BaPd12Ge6 in R-3m; r2SCAN; plasma frequency: 3.15 eV; rms Fermi velocity: 3.77 ×10⁵ m/s; resistivity times mean free path: 20.5 ×10⁻¹⁶ Ω m²; lowest plasma frequency: 2.91 eV; highest plasma frequency: 3.57 eV; resistivity times mean free path along best axis: 16.4 ×10⁻¹⁶ Ω m²
La4IrAsSe2 in P2/m; r²SCAN+rVV10; plasma frequency: 2.14 eV; rms Fermi velocity: 2.52 ×10⁵ m/s; resistivity times mean free path: 29.6 ×10⁻¹⁶ Ω m²; lowest plasma frequency: 1.82 eV; highest plasma frequency: 2.36 eV; resistivity times mean free path along best axis: 24.3 ×10⁻¹⁶ Ω m²
LaCo2AlC in Cmcm; r2SCAN; plasma frequency: 2.23 eV; rms Fermi velocity: 2.31 ×10⁵ m/s; resistivity times mean free path: 24.9 ×10⁻¹⁶ Ω m²; lowest plasma frequency: 1.70 eV; highest plasma frequency: 2.81 eV; resistivity times mean free path along best axis: 16.4 ×10⁻¹⁶ Ω m²
La6CTe5 in C2/m; r²SCAN+rVV10; plasma frequency: 2.91 eV; rms Fermi velocity: 4.21 ×10⁵ m/s; resistivity times mean free path: 25.5 ×10⁻¹⁶ Ω m²; lowest plasma frequency: 2.85 eV; highest plasma frequency: 3.01 eV; resistivity times mean free path along best axis: 24.6 ×10⁻¹⁶ Ω m²
BaMn2AsN2 in P-1; r2SCAN; plasma frequency: 0.44 eV; rms Fermi velocity: 1.54 ×10⁵ m/s; resistivity times mean free path: 427 ×10⁻¹⁶ Ω m²; lowest plasma frequency: 0.14 eV; highest plasma frequency: 0.73 eV; resistivity times mean free path along best axis: 168 ×10⁻¹⁶ Ω m²
IrAu4Zn5 in P4/mmm; r2SCAN; plasma frequency: 7.06 eV; rms Fermi velocity: 11.0 ×10⁵ m/s; resistivity times mean free path: 11.3 ×10⁻¹⁶ Ω m²; lowest plasma frequency: 6.52 eV; highest plasma frequency: 7.31 eV; resistivity times mean free path along best axis: 10.4 ×10⁻¹⁶ Ω m²
Fe7Ga3 in C2/m; r2SCAN; plasma frequency: 4.53 eV; rms Fermi velocity: 4.84 ×10⁵ m/s; resistivity times mean free path: 14.2 ×10⁻¹⁶ Ω m²; lowest plasma frequency: 4.28 eV; highest plasma frequency: 4.84 eV; resistivity times mean free path along best axis: 13.3 ×10⁻¹⁶ Ω m²
Co5Pd in C2/m; r2SCAN; plasma frequency: 6.57 eV; rms Fermi velocity: 4.95 ×10⁵ m/s; resistivity times mean free path: 7.70 ×10⁻¹⁶ Ω m²; lowest plasma frequency: 6.35 eV; highest plasma frequency: 6.78 eV; resistivity times mean free path along best axis: 7.21 ×10⁻¹⁶ Ω m²
LaScSn6 in P4/mmm; r2SCAN; plasma frequency: 6.27 eV; rms Fermi velocity: 8.37 ×10⁵ m/s; resistivity times mean free path: 11.4 ×10⁻¹⁶ Ω m²
BaIn5 in Cmmm; r2SCAN; plasma frequency: 5.07 eV; rms Fermi velocity: 8.17 ×10⁵ m/s; resistivity times mean free path: 17.0 ×10⁻¹⁶ Ω m²; lowest plasma frequency: 3.99 eV; highest plasma frequency: 5.55 eV; resistivity times mean free path along best axis: 14.6 ×10⁻¹⁶ Ω m²
Sc5IrAu2 in Pbam; r2SCAN; plasma frequency: 2.25 eV; rms Fermi velocity: 2.23 ×10⁵ m/s; resistivity times mean free path: 24.1 ×10⁻¹⁶ Ω m²; lowest plasma frequency: 1.49 eV; highest plasma frequency: 2.74 eV; resistivity times mean free path along best axis: 18.3 ×10⁻¹⁶ Ω m²
YCuSi in I4_1md; r2SCAN; plasma frequency: 4.11 eV; rms Fermi velocity: 4.57 ×10⁵ m/s; resistivity times mean free path: 14.0 ×10⁻¹⁶ Ω m²; lowest plasma frequency: 4.07 eV; highest plasma frequency: 4.20 eV; resistivity times mean free path along best axis: 13.2 ×10⁻¹⁶ Ω m²
Ag5Sb4 in I4/mmm; r2SCAN; plasma frequency: 5.35 eV; rms Fermi velocity: 8.97 ×10⁵ m/s; resistivity times mean free path: 16.2 ×10⁻¹⁶ Ω m²; lowest plasma frequency: 5.03 eV; highest plasma frequency: 5.95 eV; resistivity times mean free path along best axis: 13.6 ×10⁻¹⁶ Ω m²
LaPdAl4 in Cmcm; r2SCAN; plasma frequency: 4.13 eV; rms Fermi velocity: 6.01 ×10⁵ m/s; resistivity times mean free path: 18.7 ×10⁻¹⁶ Ω m²; lowest plasma frequency: 3.14 eV; highest plasma frequency: 4.88 eV; resistivity times mean free path along best axis: 13.5 ×10⁻¹⁶ Ω m²
MnCu4Ga in Cmmm; r2SCAN; plasma frequency: 6.76 eV; rms Fermi velocity: 8.87 ×10⁵ m/s; resistivity times mean free path: 10.2 ×10⁻¹⁶ Ω m²; lowest plasma frequency: 6.22 eV; highest plasma frequency: 7.03 eV; resistivity times mean free path along best axis: 9.25 ×10⁻¹⁶ Ω m²
Ca5Pt2Ga in I4/mcm; r2SCAN; plasma frequency: 1.97 eV; rms Fermi velocity: 4.19 ×10⁵ m/s; resistivity times mean free path: 56.6 ×10⁻¹⁶ Ω m²; lowest plasma frequency: 1.93 eV; highest plasma frequency: 1.99 eV; resistivity times mean free path along best axis: 55.2 ×10⁻¹⁶ Ω m²
V6CS2 in C2/m; r2SCAN; plasma frequency: 3.21 eV; rms Fermi velocity: 2.71 ×10⁵ m/s; resistivity times mean free path: 13.9 ×10⁻¹⁶ Ω m²; lowest plasma frequency: 2.75 eV; highest plasma frequency: 3.66 eV; resistivity times mean free path along best axis: 10.3 ×10⁻¹⁶ Ω m²
Pt2Cu3Zn6 in P1; r2SCAN; plasma frequency: 6.45 eV; rms Fermi velocity: 9.30 ×10⁵ m/s; resistivity times mean free path: 11.5 ×10⁻¹⁶ Ω m²; lowest plasma frequency: 5.89 eV; highest plasma frequency: 7.06 eV; resistivity times mean free path along best axis: 9.67 ×10⁻¹⁶ Ω m²
Ba2BiSe4 in Pbam; r²SCAN+rVV10; plasma frequency: 1.83 eV; rms Fermi velocity: 2.51 ×10⁵ m/s; resistivity times mean free path: 44.2 ×10⁻¹⁶ Ω m²; lowest plasma frequency: 1.31 eV; highest plasma frequency: 2.35 eV; resistivity times mean free path along best axis: 29.5 ×10⁻¹⁶ Ω m²
LaCu2Ga2 in I4/mmm; r2SCAN; plasma frequency: 5.33 eV; rms Fermi velocity: 6.03 ×10⁵ m/s; resistivity times mean free path: 11.4 ×10⁻¹⁶ Ω m²; lowest plasma frequency: 5.12 eV; highest plasma frequency: 5.73 eV; resistivity times mean free path along best axis: 10.4 ×10⁻¹⁶ Ω m²
Na2PdBr5 in Cmcm; r²SCAN+rVV10; plasma frequency: 2.22 eV; rms Fermi velocity: 8.08 ×10⁵ m/s; resistivity times mean free path: 80.4 ×10⁻¹⁶ Ω m²; lowest plasma frequency: 0.14 eV; highest plasma frequency: 3.83 eV; resistivity times mean free path along best axis: 27.0 ×10⁻¹⁶ Ω m²
La2Pd4CuSn3 in P-4m2; r2SCAN; plasma frequency: 4.04 eV; rms Fermi velocity: 4.93 ×10⁵ m/s; resistivity times mean free path: 16.1 ×10⁻¹⁶ Ω m²; lowest plasma frequency: 3.26 eV; highest plasma frequency: 4.38 eV; resistivity times mean free path along best axis: 13.9 ×10⁻¹⁶ Ω m²
Fe3Ni in I4/mmm; r2SCAN; plasma frequency: 6.57 eV; rms Fermi velocity: 6.16 ×10⁵ m/s; resistivity times mean free path: 8.83 ×10⁻¹⁶ Ω m²; lowest plasma frequency: 6.51 eV; highest plasma frequency: 6.68 eV; resistivity times mean free path along best axis: 8.58 ×10⁻¹⁶ Ω m²
LaSc2Cu in P4/mmm; r2SCAN; plasma frequency: 4.27 eV; rms Fermi velocity: 3.72 ×10⁵ m/s; resistivity times mean free path: 10.7 ×10⁻¹⁶ Ω m²; lowest plasma frequency: 2.88 eV; highest plasma frequency: 4.82 eV; resistivity times mean free path along best axis: 8.66 ×10⁻¹⁶ Ω m²